Simulation summary

We ran DFT-HSE06 on Ba3MoO6 (R-3) (remark: without LO-TO splitting) and found that its top optical phonon is 757 cm-1. We ran WC on MoS2 (P42/mnm) and found that its density of states within about 0.2 eV of the Fermi level is 0.577 states/eV per atom. When Lu2SbTe (C2/m) is calculated with GAM, the volume is 29.4 Å³/atom. When HfNb₂WP₄ (Pmm2, No. 25) is calculated with LDA (VWN), the density of states within about 0.2 eV of the Fermi level is 0.358 states/eV per atom. When TaWRu₄Ag₂ (C2/m, No. 12) (fixed TaWRu₄Ir₂ cell) is calculated with r²SCAN+SOC, the density of states within about 0.2 eV of the Fermi level is 0.689 states/eV per atom. We ran PET-OMat-S (machine-learned potential) on Ga₃Al₃P₂Sb₄ (P3m1, No. 156) (-0.75% strain applied along the [112̄0] axis) (remark: without LO-TO splitting) and found that its top optical phonon is 404 cm-1. When CsCuC₂ (P4₂/mmc, No. 131) (-0.75% strain applied along the [110] axis) is calculated with PBEsol+D3, the calculated smallest direct gap is 1.620 eV. When InP is calculated with DFT-r2SCAN, the mean lattice thermal conductivity at 300 K is 78.07 W/(m K) and the mean lattice thermal conductivity at 300 K with a single isotope of each element is 78.91 W/(m K). In experiments on it, the thermal conductivity is 0.7 W/(cm K) (zincblende, 300 K). When ZnSnF₆ (R3̄, No. 148) (under biaxial strain of +3% in the (0001) plane, other dimensions fixed) is calculated with DFT-HSE06, the calculated band gap is 6.29 eV. We ran DFT-r2SCAN on Zr₃NbN₄ (Pmm2, No. 25) and found that its density is 7.515 g/cm³, its mean distance to the nearest neighbour is 2.255 Å, its lattice constant a is 3.130 Å, its lattice constant b is 5.498 Å, its lattice constant c is 5.427 Å and its mean distance from the Nb site to its 6 nearest neighbours is 2.242 Å. We ran MACE-MPA-0 (machine-learned potential) on In₃Al₂N₅ (I4̄m2, No. 119) and found that its volume is 13.6 Å³/atom. We ran DFT-r2SCAN on CdZn₃S₂Te₂ (Pm, No. 6) and found that its mean electron mass is 0.15 m_e. We ran DFT (LDA) on RbNaBr₂ (R3̄m, No. 166) and found that its elastic Debye temperature is 176.1 K. When Ca2Cu2PAs (P-6m2) is calculated with r²SCAN+D3(BJ), the volume is 18.6 Å³/atom. We ran HISS on Pd₂Cu₃In (P6̄2m, No. 189) and found that its density of states within about 0.2 eV of the Fermi level is 0.261 states/eV per atom. We ran GW (G₀W₀@PBEsol) on CdMgZn2Te4 (I-4) and found that its calculated smallest direct gap is 2.249 eV. We ran MACE-MPA-0+D3(BJ) (machine-learned potential) on HfOI₂ (Cm, No. 8) and found that its volume is 23.2 Å³/atom. When MoN₂ (P6̄m2, No. 187) (-2% isotropic strain within the (0001) plane) is calculated with PET-MAD-S 1.6 (machine-learned potential) (remark: without LO-TO splitting), the top optical phonon is 1498 cm-1. When Ti2ZnAl (I4/mmm) is calculated with DFT-PBEsol, the density of states within about 0.2 eV of the Fermi level is 0.936 states/eV per atom, the mean Fermi velocity is 3.276 10⁵ m/s, the shear modulus (Hill average) is 56.27 GPa, the Young's modulus (Hill average) is 146.1 GPa, the elastic constant C11 is 173.9 GPa and the elastic constant C12 is 77.41 GPa. We ran DFT-r2SCAN on Ta₂AlGaB₂ (Pm, No. 6) and found that its volume is 12.4 Å³/atom. When LaNiZn (P4/nmm, No. 129) is calculated with HISS, the density of states within about 0.2 eV of the Fermi level is 0.559 states/eV per atom. We ran optB86b-vdW on V₂Cu₃Pd₃ (C222, No. 21) (remark: not the ground state; doubtful: it includes the strain energy of another functional's geometry) and found that its energy of formation is -0.10 eV/atom. When TiAs2O6F2 (P-3) is calculated with SevenNet-0+D3(BJ) (machine-learned potential), the lowest optical phonon at the zone centre (negative if imaginary) is 89.78 cm⁻¹. When Ba₃SrIn₄N₄ (I4mm, No. 107) is calculated with PET-OMAD-S (machine-learned potential), the energy of formation is -0.42 eV/atom. When Ta₂O₅ (Pmmn, No. 59) (-3% isotropic strain within the (001) plane) is calculated with DFT-r2SCAN, the lattice constant a is 3.721 Å, the lattice constant b is 12.61 Å, the lattice constant c is 3.966 Å, the density is 7.883 g/cm³, the mean distance to the nearest neighbour is 1.851 Å and the strain normal to the (001) plane is 2.343 %. In experiments on unstrained Ta2O5 (rhombic), the density is 8.2 g/cm³. When Hf3S5Te (P3m1) is calculated with rVV10, the density of states within about 0.2 eV of the Fermi level is 0.231 states/eV per atom, the shear modulus (Hill average) is 22.88 GPa, the Young's modulus (Hill average) is 56.84 GPa, the elastic constant C11 is 118.2 GPa, the elastic constant C12 is 23.31 GPa and the elastic constant C13 is 11.90 GPa. When CsRbCaH₄ (I4mm, No. 107) (sheared by +4.5% between the [100] and [001] axes) is calculated with DFT-r2SCAN, the static permittivity is 8.4. We ran DFT-HSE06 on FeN₂ (Pnnm, No. 58) (fixed RuN₂ cell) and found that its net moment is 1.21 μB/atom. When InGaS₂ (P3m1, No. 156) is calculated with HSE06+D3(BJ), the energy of formation is -0.74 eV/atom. We ran DFT-PBEsol on CaBiAsO₆ (P312, No. 149) and found that its mean electron mass is 0.42 m_e. We ran DFT-PBEsol on LiGeP (R3m) and found that its shear modulus (Hill average) is 26.47 GPa, its Young's modulus (Hill average) is 66.02 GPa, its elastic constant C11 is 125.1 GPa, its elastic constant C12 is 24.36 GPa and its elastic constant C13 is 20.08 GPa. We ran PET-OMAD-S (machine-learned potential) on Sr2AuP (Fm-3m) and found that its shear modulus (Hill average) is 29.17 GPa, its Young's modulus (Hill average) is 73.11 GPa, its elastic constant C11 is 106.9 GPa, its elastic constant C12 is 20.60 GPa, its elastic constant C44 is 22.35 GPa and its Poisson's ratio (Hill average) is 0.253.